| Crystal | Symmetry | System | Method | Electron affinity [eV] |
|---|---|---|---|---|
| S10Sn2Ti2V | C2/m, monoclinic | 2D sheet, 2 layers thick | r2SCAN | 6.2 |
| CdO | - | slab model of the (101) surface, around 10 Å in thickness | LDA | 5.3 |
| N3ScY2 (0 1 0) surface | Immm, orthorhombic | 9.5 Å thick film | PBEsol | 3.2 |
| AuCa2N (1 1 0) surface | Cmcm, orthorhombic | 6.8 Å thick film | r²SCAN+D4 | 2.3 |